With vdW-DF-cx, we obtain for monoclinic Al2BiIn8N8Sb in Pm a calculated energy band gap of 0.00 eV.
With PBEsol+DMFT, we obtain for monoclinic AsNi2PdTe in P21/m a calculated energy band gap of 0.00 eV.
With GFN1-xTB (tight binding), we obtain for tetragonal Pb4Se3SnTe2 in I4mm ((001) biaxial strain, ε = +1%) a V/N of 27.5 Å³ per atom.
With SCAN, we obtain for CaLa2SnO6 in R-3 an electron band mass of 0.62 m_0.
Calculations on fcc Ar in Fm-3m (at 3 GPa) with DFT (r2SCAN) (remark: doubtful) yield a harmonic mean of the directional hole effective masses of 1.861 m_0.
With r²SCAN+SOC, we obtain for β-Zr in Im-3m an electronic density of states near the Fermi level (within about 0.2 eV) of 1.779 states/eV per atom and a Fermi velocity averaged over the Fermi surface of 4.086 10⁵ m/s.
Calculations on tetragonal BaLaMn2S5 in P4/mmm ((001) biaxial strain, ε = -1.5%) with OFR2 yield an electronic density of states near the Fermi level (within about 0.2 eV) of 0.243 states/eV per atom, a spin polarisation near the Fermi level of 37.92 % and a highest spin moment of any atom of 3.819 Bohr magnetons.
Calculations on tetragonal Fe2MnNi2Pd in P4mm with MACE-MPA-0 (machine-learned potential) yield a single-crystal elastic constant C44 of 103.5 GPa, a polycrystalline Poisson's ratio ν (Hill average) of 0.310, a longitudinal acoustic velocity (polycrystalline average) of 5.059 km/s, a transverse sound velocity vt of the polycrystalline aggregate of 2.657 km/s and a Debye temperature (elastic) of 379.1 K.